r2SCAN predicts that Ti6PtZn in Pm-3, #200 has a largest spin moment within a sphere of 0.36 μB. r2SCAN+U gives ZnMo2O4 in P-1, #2 a largest spin moment within a sphere of 1.69 μB. r2SCAN gives La3YMn4Si4 in P4mm, #99 a largest spin moment within a sphere of 3.63 μB and a best other order less best altermagnet of -7.7 meV per magnetic atom. r2SCAN gives LaY2Ag in P4mm, #99 a largest spin moment within a sphere of 0.37 μB. r2SCAN predicts that FeAu5 in C2/m, #12 has a largest spin moment within a sphere of 3.34 μB. r2SCAN predicts that LaCo6Si4 in P-6m2, #187 has a largest spin moment within a sphere of 0.94 μB. r2SCAN predicts that YCoGeH in P4/nmm has a largest spin moment within a sphere of 0.78 μB. r2SCAN gives Cr3CoN in Cmcm, #63 a largest spin moment within a sphere of 2.26 μB. r2SCAN predicts that ZrTiSe3 in C2/m, #12 has a largest spin moment within a sphere of 0.89 μB. r2SCAN gives Y12Cr5C15 in P-62m, #189 a largest spin moment within a sphere of 0.42 μB. r2SCAN+rVV10 predicts that BaAgCmSe3 in Cmcm, #63 has a largest spin moment within a sphere of 6.75 μB and a best other order less best altermagnet of -2.0 meV per magnetic atom. r2SCAN predicts that CeIr2Si2 in I4/mmm, #139 has a largest spin moment within a sphere of 0.76 μB. r2SCAN+U predicts that KNi3(PO4)(P2O7) in P21/c has a largest spin moment within a sphere of 1.75 μB and a best other order less best altermagnet of -0.9 meV per magnetic atom. r2SCAN gives VPd4Ag in Pmmm, #47 a largest spin moment within a sphere of 1.55 μB. r2SCAN+U predicts that MnTi2NbO8 in Cmmm has a largest spin moment within a sphere of 3.35 μB. r2SCAN gives Mg2CoRuGe2 in Ibam, #72 a largest spin moment within a sphere of 0.53 μB.